First-principles data

Compound, System, Theory, Remark, Result
amorphous-phase In2O3, "O atom (neighbours In at 2.14 Å (which has 6 O), In at 2.21 Å (6 O), In at 2.31 Å (6 O), In at 2.31 Å (6 O)), quenched sample no. 3, free of defects, convolved with a 1 eV broadening function, energies calibrated on the observed peak of ZnO", LAK with a full core hole on r²SCAN geometries, such values missed their lab check; a learned potential made the glass, "E_onset (O K-edge, σ = 0.25 Mb) 531.25 eV; O K-edge XAS centroid (528–548 eV) 538.15 eV; X-ray absorption peak energy Ep (O K edge, 1st of 2 peaks) 533.0 eV; energy position of oxygen K-edge XANES peak 2 of 2 537.4 eV"
"In-Ga-Zn oxide (amorphous, 5:1:6 metal atomic ratio)", "O atom (neighbours Zn at 1.90 Å (which has 4 O), In at 2.04 Å (6 O), Zn at 2.12 Å (4 O), In at 2.24 Å (6 O)), quenched sample no. 4, free of defects, convolved with a 1 eV broadening function, energies calibrated on the observed peak of ZnO", r²SCAN with half a core hole, such values missed their lab check; a learned potential made the glass, "E_onset (O K-edge, σ = 0.25 Mb) 531.68 eV; O K-edge XAS centroid (528–548 eV) 538.74 eV; X-ray absorption peak energy Ep (O K edge, 1st of 2 peaks) 534.0 eV; energy position of oxygen K-edge XANES peak 2 of 2 538.4 eV"
amorphous In-Ga-Zn oxide (In:Ga:Zn = 1:3:6), "O atom (neighbours Ga at 1.84 Å (which has 4 O), Zn at 1.93 Å (4 O), Zn at 1.97 Å (4 O), Zn at 2.39 Å (5 O)), defect-free, quenched sample 1, 1 eV broadening, energy scale calibrated to ZnO's measured peak", r²SCAN with half a core hole, such values missed their lab check; a learned potential made the glass, "E_onset (O K-edge, σ = 0.25 Mb) 532.53 eV; O K-edge XAS centroid (528–548 eV) 538.85 eV; X-ray absorption peak energy Ep (O K edge, 1st of 2 peaks) 535.3 eV; energy position of oxygen K-edge XANES peak 2 of 2 537.9 eV"
amorphous In-Ga-Zn oxide (In:Ga:Zn = 2:2:1), "O atom (neighbours Ga at 1.87 Å (which has 4 O), Ga at 1.88 Å (4 O), Zn at 2.10 Å (5 O)), defect-free, quenched sample 2, 1 eV broadening, energy scale calibrated to ZnO's measured peak", r²SCAN with a full core hole, such values missed their lab check; a learned potential made the glass, "E_onset (O K-edge, σ = 0.25 Mb) 532.26 eV; O K-edge XAS centroid (528–548 eV) 538.57 eV; X-ray absorption peak energy Ep (O K edge, 1st of 2 peaks) 534.5 eV; energy position of oxygen K-edge XANES peak 2 of 2 538.4 eV"
amorphous-phase Ga2O3, "O atom (of a hydroxyl; neighbours Ga at 1.90 Å (which has 4 O), Ga at 2.15 Å (5 O); H at 0.970 Å; 0.97 Å from the defect) at interstitial H (charge +1; as a hydroxyl; nearest metals Ga at 2.4 Å, Ga at 2.6 Å, Ga at 2.6 Å, Ga at 3.1 Å and Ga at 3.4 Å), 1 eV broadening, energies calibrated against the measured ZnO peak", LAK with a full core hole on r²SCAN geometries, such values missed their lab check; a learned potential made the glass; includes a lasting rearrangement of the glass, "E_onset (O K-edge, σ = 0.25 Mb) 534.06 eV; O K-edge XAS centroid (528–548 eV) 539.41 eV; X-ray absorption peak energy Ep (O K edge, 1st of 2 peaks) 536.1 eV; energy position of oxygen K-edge XANES peak 2 of 2 540.8 eV"
amorphous-phase InGaZnO4, "O atom (neighbours Zn at 2.10 Å (which has 4 O), In at 2.11 Å (4 O), In at 2.28 Å (5 O), In at 2.42 Å (5 O); 2.45 Å from the defect) at an O vacancy (charge 0; the missing O was bonded to 3 In; nearest metals In at 1.7 Å, In at 1.8 Å, In at 2.1 Å, Zn at 3.1 Å and In at 3.2 Å), 1 eV broadening, energies calibrated against the measured ZnO peak", r²SCAN with a full core hole, such values missed their lab check; a learned potential made the glass, "E_onset (O K-edge, σ = 0.25 Mb) 530.65 eV; O K-edge XAS centroid (528–548 eV) 537.88 eV; X-ray absorption peak energy Ep (O K edge, 1st of 2 peaks) 532.2 eV; energy position of oxygen K-edge XANES peak 2 of 2 537.3 eV"
amorphous In-Ga-Zn oxide (In:Ga:Zn = 1:1:4), "O atom (neighbours Ga at 1.87 Å (which has 4 O), Zn at 2.04 Å (4 O), In at 2.18 Å (5 O), Zn at 2.23 Å (5 O)), defect-free, quenched sample 3, 1 eV broadening, energy scale calibrated to ZnO's measured peak", r²SCAN with a full core hole, such values missed their lab check; a learned potential made the glass, "E_onset (O K-edge, σ = 0.25 Mb) 532.31 eV; O K-edge XAS centroid (528–548 eV) 538.64 eV; X-ray absorption peak energy Ep (O K edge, 1st of 4 peaks) 534.4 eV; energy position of oxygen K-edge XANES peak 2 of 4 536.3 eV; energy of the 3rd of 4 absorption maxima at the oxygen K edge 541.6 eV; location of the 4th of 4 maxima in the O K-edge absorption cross-section 545.2 eV"
"indium zinc oxide (amorphous, 1 In per 3 Zn)", "O atom (of a hydroxyl; neighbours Zn at 2.05 Å (which has 4 O), Zn at 2.06 Å (4 O), Zn at 2.08 Å (5 O); H at 0.985 Å; 0.98 Å from the defect) at interstitial H (charge +1; as a hydroxyl; nearest metals Zn at 2.5 Å, Zn at 2.5 Å, Zn at 2.6 Å, Zn at 2.6 Å and Zn at 2.6 Å), 1 eV broadening, energies calibrated against the measured ZnO peak", r²SCAN with a full core hole, such values missed their lab check; a learned potential made the glass; includes a lasting rearrangement of the glass, "E_onset (O K-edge, σ = 0.25 Mb) 533.83 eV; O K-edge XAS centroid (528–548 eV) 539.56 eV; X-ray absorption peak energy Ep (O K edge, 1st of 2 peaks) 538.2 eV; energy position of oxygen K-edge XANES peak 2 of 2 544.2 eV"